Q: What does r²SCAN molecular dynamics give for the recoil ejection of Ti from the surface of O-modified TiN(100) (N → 2 O, 11.2 per nm²), initially bare (outward normal impulse on the titanium atom, bound to the surface via 5 oxygen neighbors and recessed 0.44 Å from the highest atom, recoil energy 11.6 eV, one trajectory in a 0.71 nm² cell at 0 K)?
A: The kinetic energy of the Ti along the normal (at 90.08 fs) is 0.94 eV, the kinetic energy of the Ti along the normal (at 118.15 fs) is 0.55 eV and the kinetic energy of the Ti along the normal (at 157.45 fs) is 0.33 eV.

Q: What does ωB97M-V/C-PCM//B3LYP-D4 give for the hydrolysis of the Ge–O bond of GeH<sub>3</sub>-OH in aqueous solution (3 additional explicit water molecules, pure water, associative mechanism) (remark: this method missed its lab check; the change with temperature is unreliable)?
A: The log10 of the Eyring rate per bond in s⁻¹ (80 °C, in pure water) is -3.4 and the log10 of the Eyring rate per bond in s⁻¹ (160 °C, in pure water) is -1.8.

Task: estimate the RPBE//r²SCAN+rVV10 result for the etch step (*Ge)2(*GeH)GeCl + HCl(g) → (*Ge)2GeCl2 + *GeH2 (HCl breaking the Ge-Ge dimer bond) on H/Ge(100)-(2×1) with H-Ge-Ge-H dimers (computational cell spanning 1.28 nm² in the surface plane) (remark: r2SCAN+rVV10 missed its lab check on barriers).
Answer: activation barrier (from the adsorbed state) 1.68 eV, transition-state energy (relative to the separated reactants) 1.68 eV and reverse barrier 1.09 eV

Q: What does HSE06 give for a Ge atom (bonded to 1 N at 1.92 Å and 3 Ge at 2.43 to 2.54 Å; bonded to the added N; 1.9 Å into the Ge from the interface) at a Ge dangling bond (backed by three Ge) with N in place of the Ge (charge 0; 1.1 Å into the Ge from the interface) in a stack of Al2O3 on Ge(001) (remark: one small model of the interface)?
A: The intrinsic-atomic-orbital (IAO) charge of Ge (ground state) is 0.34 e.

Q: What does RPBE on rescaled r²SCAN geometries give for the V_Si–P complex in orthorhombic titanium disilicide (TiSi<sub>2</sub>) (space group No. 70) (remark: not checked against measurements; the lowest interstitial has a host atom off its site, which may take a high barrier to reach; in the undisturbed crystal it would dissolve less, bind to vacancies more strongly and perhaps move faster)?
A: The log10 of the vacancies per host atom needed to trap half of the P (100 °C) is -64.8, the log10 of the vacancies per host atom needed to trap half of the P (400 °C) is -35.7 and the log10 of the vacancies per host atom needed to trap half of the P (800 °C) is -22.2.

Task: estimate the r2SCAN result for an O atom (bonded to 3 Ga; 3.11 Å from the defect) at an O vacancy (charge +2; the missing O was bonded to 2 Ga and 1 Zn; nearest metals Zn at 1.9 Å, Ga at 1.9 Å, Ga at 3.0 Å, Zn at 3.3 Å and Ga at 3.5 Å) in amorphous Ga-Zn mixed oxide with a molar Ga-to-Zn ratio of 2:1 (remark: not checked against measurements; a learned potential made the glass; without the cell's charged background, about 0.2 eV higher per unit of positive charge; with the core hole its sign may differ).
Answer: initial-state O 1s binding-energy shift (relative to its element's mean in the defect-free film) 0.31 eV and initial-state O 1s binding-energy shift (relative to the same atom without the defect) 0.48 eV

Task: estimate the rev-vdW-DF2 result for the band of the antisymmetric Al-N stretch of N bonded to three Al and Hf (mixed with the Hf-N stretch of N bonded to three Al and Hf; the highest in wavenumber of 3 such; one mode per cell) at the reacting site after the step Hf(NMe2)4 → Hf(NMe2)3* + NMe2* on bare AlN(10-10) (0.9 nm² cell) (remark: not checked against measurements; the product may have lower forms).
Answer: infrared intensity (per cell, field normal to the surface) 41 km/mol

Task: estimate the r2SCAN result for O interstitial near the a-Al<sub>2</sub>O<sub>3</sub>/β-Ga<sub>2</sub>O<sub>3</sub>(-201) interface (distance to interface 1 = 3.1 Å, in a-Al<sub>2</sub>O<sub>3</sub>, local coordination 2 Al + 1 O at q = +2, 3 Al at q = -2) (remark: one site in one model; the same calculation in HSE06 missed its lab check).
Answer: transition level above valence band of β-Ga2O3 (0/-2) 2.00 eV